DFT results

| crystal | symmetry | method | result |
|---|---|---|---|
| LiC3I | P3 | r2SCAN+rVV10 | volume 17.1 Å³ per atom |
| AlCrO3 | R3c, no. 161 | PBE | largest atomic moment 2.42 μB; magnetisation 0.75 T; lead of parallel spins over the best other order 10.6 meV per magnetic atom |
| Lu4N2S3 | Pnnm, no. 58 | r2SCAN | net moment 0.00 μB per atom |
| Ba2YbSbO6 | Fm-3m, no. 225 | r2SCAN | largest atomic moment 0.94 μB; magnetisation 0.00 T; lead of parallel spins over the best other order -1 meV per magnetic atom |